Computed values

## RuAl (space group Pm-3m), step along [010] on the Al-ended (100) surface, unreconstructed, one layer high, from the vicinal (301) surface with terraces 8.9 Å wide, lowest-energy edge termination in PBEsol at midway chemical potentials, whose least coordinated atom is Al with 6 neighbours, with 0.5 more Al atoms per period than the crystal and its terraces would have
LDA on rescaled PBEsol geometries results
remark: the same calculation in r2SCAN+rVV10 missed its lab check
step formation energy per period (chemical potentials midway between the pure elements' limits): 946 meV
step formation energy per length (chemical potentials midway between the pure elements' limits): 319.5 meV/Å
step formation energy per period (Ru-rich, at pure Ru's chemical potential): 1260 meV
step formation energy per period (Al-rich, at pure Al's chemical potential): 632 meV

## NiSi2, A step (close-packed, with a square microfacet) on the (111) surface, fluorite structure, unreconstructed, terrace ending in a whole Si-Ni-Si layer, one layer high, from the vicinal (112) surface with terraces 8.8 Å wide, third lowest-energy edge termination in PBEsol at midway chemical potentials, whose least coordinated atom is Ni with 4 neighbours, with 1 fewer Si atom per period than the crystal and its terraces would have
DFT-PBEsol results
remark: the same calculation in r2SCAN+rVV10 missed its lab check
step formation energy per period (chemical potentials midway between the pure elements' limits): 1043 meV
step formation energy per length (chemical potentials midway between the pure elements' limits): 273.5 meV/Å
step formation energy per period (Ni-rich, at pure Ni's chemical potential): 705 meV
step formation energy per period (Si-rich, at pure Si's chemical potential): 1381 meV

## Ir (space group Fm-3m), A step (close-packed, with a square microfacet) on the (111) surface, unreconstructed, one layer high, from the vicinal (112) surface with terraces 6.3 Å wide
r2SCAN+rVV10 on rescaled PBEsol geometries results
remark: this method missed its lab check
step formation energy per period: 742 meV
step formation energy per length: 272.7 meV/Å

## ruthenium (space group P63/mmc), [0001] step on the (10-10) surface, unreconstructed, terrace ending in a close pair of planes, one layer high, from the vicinal (2-1-10) surface with terraces 4.0 Å wide, second lowest-energy edge termination in PBEsol, whose least coordinated atom is Ru with 5 neighbours
RPBE on rescaled PBEsol geometries results
remark: the same calculation in r2SCAN+rVV10 missed its lab check
step formation energy per period: 1021 meV
step formation energy per length: 237.4 meV/Å